[r2SCAN+U] V4O7F [Cm]: volume per atom = 10.3 A^3/atom
[r2SCAN] Sn2GeN4 [Fd-3m]: volume per atom = 12.0 A^3/atom
[r2SCAN] MnScZrF9 [P3m1] (remark: the magnetic order is undecided): maximum on-site magnetic moment = 4.19 μ_B, saturation magnetization = 0.28 T, energy change from FM to the most stable non-FM ordering = 0.0 meV per magnetic atom
[r2SCAN+U] Mn2V5O8 [C2]: heat of formation = -2.17 eV/atom
[PBE] MnCrTe2 [P-3m1]: maximum on-site magnetic moment = 4.01 μ_B, saturation magnetization = 0.11 T, magnitude of the spin polarization at the Fermi level = 77 %, energy change from FM to the most stable non-FM ordering = -24 meV per magnetic atom
[r2SCAN] ScTi4C4N [I4/mmm]: magnetic moment per atom = 0.00 Bohr magnetons per atom
[r2SCAN] KFeI4 [P4/nbm]: volume per atom = 43.6 A^3/atom
[HSE06] RbWF7 [R3m]: heat of formation = -2.85 eV/atom
[HSEsol] Au20Te3S7 [P1]: heat of formation = -0.03 eV/atom
[r2SCAN] Ca3HgTl [P42/mnm]: volume per atom = 31.1 A^3/atom
[PBE] CoP2 [P21/c]: volume per atom = 13.1 A^3/atom
[PBEsol] BiCuSeCl2 [Pnma], compare: mixture: PBEsol equilibrium volume = 22.48 A^3/atom, energy of formation ΔEf (GGA-PBEsol) = -0.605 eV/atom
[r2SCAN] CuBeInS3 [P61]: heat of formation = -0.80 eV/atom
[PBEsol+U] LaCoO3 [P-1]: electronic contribution to the dielectric constant = 9.29, frequency of the softest optical mode at the Brillouin-zone center = 77 1/cm, max. Gamma-point phonon frequency (incl. LO/TO splitting) = 672 1/cm
[HSE06] CuBr [Pa-3]: calculated E_gap = 1.76 eV; vs observed: CuBr (zincblende, F-43m): band gap 3.1 eV (low-temperature data where available)
[r2SCAN] LaPtH6 [R-3m]: magnetic moment per atom = 0.00 Bohr magnetons per atom